Simulation summary

formula & symmetry & case & functional & r²SCAN bandgap before the G₀W₀ correction [eV] \\
\hline
FeRhO$_3$ & #161 & start: r²SCAN & DFT (r²SCAN) & 1.08 \\